* RuC<sub>4</sub>O<sub>4</sub>I<sub>2</sub> (C2/c): r²SCAN+rVV10 magnitude of e²qQ/h at the I site 1239 MHz, highest pure quadrupole resonance frequency of iodine 371 MHz
* V<sub>3</sub>CrMn<sub>2</sub> (P4/mmm): r²SCAN magnitude of e²qQ/h at the Mn site 8.05 MHz, highest pure quadrupole resonance frequency of manganese 2.41 MHz
* ScTi<sub>2</sub>Ru (Immm): r²SCAN magnitude of e²qQ/h at the Ti site 17.1 MHz, highest pure quadrupole resonance frequency of titanium 3.46 MHz, electric field gradient V<sub>zz</sub> at Ru 6.52 ×10²¹ V/m², η<sub>Q</sub>(Ru) 0.17, magnitude of e²qQ/h at the Ru site 72.5 MHz, highest pure quadrupole resonance frequency of ruthenium 21.6 MHz
* BaAgIn<sub>2</sub>Ga (I4mm): r²SCAN magnitude of e²qQ/h at the Ga site 4.55 MHz, highest pure quadrupole resonance frequency of gallium 2.27 MHz
* Cs<sub>2</sub>LiRhI<sub>6</sub> (P-3m1): r²SCAN+rVV10 magnitude of e²qQ/h at the I site 934 MHz, highest pure quadrupole resonance frequency of iodine 279 MHz
* BaCuIn<sub>2</sub>Ge (I4mm): r²SCAN magnitude of e²qQ/h at the Cu site 9.04 MHz, highest pure quadrupole resonance frequency of copper 4.52 MHz, electric field gradient V<sub>zz</sub> at In 9.64 ×10²¹ V/m², η<sub>Q</sub>(In) 0.62, magnitude of e²qQ/h at the In site 180 MHz, highest pure quadrupole resonance frequency of indium 29.0 MHz
* RbCu2I3 (Cmcm): r²SCAN+rVV10 magnitude of e²qQ/h at the Cu site 9.93 MHz, highest pure quadrupole resonance frequency of copper 5.51 MHz
* Sc<sub>2</sub>MgSn<sub>2</sub> (P4/mbm): r²SCAN magnitude of e²qQ/h at the Mg site 0.285 MHz, highest pure quadrupole resonance frequency of magnesium 0.085 MHz, electric field gradient V<sub>zz</sub> at Sn 14.1 ×10²¹ V/m², η<sub>Q</sub>(Sn) 0.78
* Ca<sub>2</sub>Rh<sub>3</sub>PdSn<sub>4</sub> (P-4m2): r²SCAN magnitude of e²qQ/h at the Pd site 94.5 MHz, highest pure quadrupole resonance frequency of palladium 28.4 MHz
* CoCrSe<sub>3</sub> (Cmc2<sub>1</sub>): r²SCAN magnitude of e²qQ/h at the Cr site 2.94 MHz, highest pure quadrupole resonance frequency of chromium 1.48 MHz
* CuZnTi(PO<sub>4</sub>)<sub>3</sub> (R3c): r²SCAN magnitude of e²qQ/h at the Zn site 7.49 MHz, highest pure quadrupole resonance frequency of zinc 2.25 MHz, electric field gradient V<sub>zz</sub> at Ti 0.24 ×10²¹ V/m², η<sub>Q</sub>(Ti) 0.00, magnitude of e²qQ/h at the Ti site 1.42 MHz, highest pure quadrupole resonance frequency of titanium 0.305 MHz
* SbOF (antimony(III) oxyfluoride) (P2<sub>1</sub>/c): r²SCAN+rVV10 magnitude of e²qQ/h at the O site 5.98 MHz, highest pure quadrupole resonance frequency of oxygen 1.68 MHz, electric field gradient V<sub>zz</sub> at F 10.2 ×10²¹ V/m², η<sub>Q</sub>(F) 0.07
* CaCo<sub>2</sub>SiAs (I4mm): r²SCAN magnitude of e²qQ/h at the As site 63.2 MHz, highest pure quadrupole resonance frequency of arsenic 31.6 MHz
* ilmenite-type manganese(II) titanate: r²SCAN+U magnitude of e²qQ/h at the Ti site 15.4 MHz, highest pure quadrupole resonance frequency of titanium 3.31 MHz, electric field gradient V<sub>zz</sub> at O -2.10 ×10²¹ V/m², η<sub>Q</sub>(O) 0.72, magnitude of e²qQ/h at the O site 1.30 MHz, highest pure quadrupole resonance frequency of oxygen 0.361 MHz
* CaNi4In2 (I4/mcm): r²SCAN magnitude of e²qQ/h at the Ni site 5.75 MHz, highest pure quadrupole resonance frequency of nickel 3.02 MHz, electric field gradient V<sub>zz</sub> at In 12.5 ×10²¹ V/m², η<sub>Q</sub>(In) 0.24, magnitude of e²qQ/h at the In site 233 MHz, highest pure quadrupole resonance frequency of indium 38.7 MHz
* CaReO<sub>4</sub>Cl (C2/m): r²SCAN magnitude of e²qQ/h at the Re site 22.8 MHz, highest pure quadrupole resonance frequency of rhenium 6.74 MHz, electric field gradient V<sub>zz</sub> at Cl -2.33 ×10²¹ V/m², η<sub>Q</sub>(Cl) 0.81, magnitude of e²qQ/h at the Cl site 4.61 MHz, highest pure quadrupole resonance frequency of chlorine 2.54 MHz
* Hf2Ni2Sn (Cmmm): r²SCAN magnitude of e²qQ/h at the Ni site 28.1 MHz, highest pure quadrupole resonance frequency of nickel 14.6 MHz, electric field gradient V<sub>zz</sub> at Sn -16.3 ×10²¹ V/m², η<sub>Q</sub>(Sn) 0.80
* LiBiF<sub>6</sub> (lithium hexafluorobismuthate) (R-3): r²SCAN magnitude of e²qQ/h at the Bi site 15.2 MHz, highest pure quadrupole resonance frequency of bismuth 2.54 MHz, electric field gradient V<sub>zz</sub> at F 18.1 ×10²¹ V/m², η<sub>Q</sub>(F) 0.07
* Ca2(CN2)I2 (C2/m): r²SCAN+rVV10 magnitude of e²qQ/h at the I site 171 MHz, highest pure quadrupole resonance frequency of iodine 50.6 MHz
* VRh<sub>6</sub>Sb (P4/mmm): r²SCAN magnitude of e²qQ/h at the Sb site 87.3 MHz, highest pure quadrupole resonance frequency of antimony 26.2 MHz
* ScTiGe (I4/mmm): r²SCAN magnitude of e²qQ/h at the Ti site 4.52 MHz, highest pure quadrupole resonance frequency of titanium 0.930 MHz, electric field gradient V<sub>zz</sub> at Ge -0.96 ×10²¹ V/m², η<sub>Q</sub>(Ge) 0.00, magnitude of e²qQ/h at the Ge site 4.57 MHz, highest pure quadrupole resonance frequency of germanium 0.761 MHz
* MgGeP2 (P-4m2): r²SCAN magnitude of e²qQ/h at the Ge site 3.58 MHz, highest pure quadrupole resonance frequency of germanium 0.596 MHz, electric field gradient V<sub>zz</sub> at P -11.8 ×10²¹ V/m², η<sub>Q</sub>(P) 0.66
* LaCuAs2 (P4/nmm): r²SCAN magnitude of e²qQ/h at the Cu site 4.66 MHz, highest pure quadrupole resonance frequency of copper 2.33 MHz
* CaPdGeO5 (C2/c): r²SCAN magnitude of e²qQ/h at the Ge site 13.3 MHz, highest pure quadrupole resonance frequency of germanium 2.22 MHz